Simulation summary

r2SCAN meta-GGA run on Zn3N2 (zinc nitride) in No. 206, Cu_Zn, 1 in 24 (remark: doubtful: a label or description may not fit the structure that was computed) finished: avg. dopant–NN distance (4 neighbors) = 2.235 Å